Q: What does DFT (PBEsol) give for Zr4Rh4BiSb3 [P-43m]?
A: The bulk modulus is 148 GPa.

Q: What does PET-OMat-S (machine-learned potential) give for CaMg3H4N4 [P2]?
A: The bulk modulus is 72 GPa.